When the neutral bromine vacancy in AuBr3 (space group No. 14) (Br-rich) is calculated with r2SCAN+rVV10, the E_form is 1.10 eV.

We ran r2SCAN+rVV10 on the neutral tellurium vacancy in In3SbTe2 (space group No. 71) (Te-rich) and found that its E_form is 2.11 eV.

When the neutral tellurium vacancy in ordered GeTe0.5Se0.5 (space group No. 6) (Te-rich) is calculated with r2SCAN+rVV10, the E_form is 2.07 eV.

We ran r2SCAN meta-GGA on a neutral O vacancy in monoclinic InGaO3 (space group C2/m) (O-rich) and found that its E_form is 4.30 eV.

When the neutral sulfur vacancy in PtS2 (space group No. 164) (S-rich) is calculated with HSE06 hybrid DFT, the E_form is 2.06 eV.

When the neutral tellurium vacancy in ScBiTe3 (space group No. 160) (Te-rich) is calculated with r2SCAN+rVV10, the E_form is 1.84 eV.

When the neutral strontium vacancy in ordered Sr0.75Ca0.25Ag (space group No. 6) (Sr-rich) is calculated with r2SCAN meta-GGA, the E_form is 1.84 eV.

We ran r2SCAN+rVV10 on a neutral Se vacancy in NaCuSe (space group P4/nmm) (Se-rich) and found that its E_form is 3.10 eV.

When the neutral magnesium vacancy in RhMg2 (space group No. 139) (Mg-rich) is calculated with r2SCAN meta-GGA, the E_form is 2.39 eV.

We ran r2SCAN meta-GGA on a neutral Co vacancy in SrCo2Al9 (space group P6/mmm) (Co-rich) and found that its E_form is 2.24 eV.

When the neutral selenium vacancy in Ga2HgSe2 (space group No. 166) (Se-rich) is calculated with r2SCAN+D4, the E_form is 3.12 eV.

When the neutral tellurium vacancy in AlCdCuTe3 (space group No. 20) (Te-rich) is calculated with r2SCAN+rVV10, the E_form is 2.73 eV.